Computed values

Mg2CuAlSe4 (I-42m), +1.5% biaxial strain in the (100) plane; HSE06; atomic volume 24.4 A^3/atom
In2STe2 (I4_1md); PBEsol; computed bandgap energy 1.07 eV